Simulation summary

With PBEsol+SOC, we obtain for tetragonal Y6Co4NiPd (space group #139) (remark: doubtful: it includes the strain energy of another functional's geometry) a mixing energy relative to Y3Co2Ni and Y3Co2Pd in the P4/mmm structure of 4.790 meV atom⁻¹.